DFT results

According to r2SCAN, MnPdNi4 (space group #216) has a density of states within about 0.2 eV of the Fermi energy of 1.012 states/eV per atom and a highest spin moment of any atom of 4.067 μ_B.

According to HSE06, Na4H2O2BrCl (space group #6) (uniaxial strain ε = -3% along [010]) has a lowest zone-centre optic mode frequency (negative when imaginary) of 67.18 1/cm.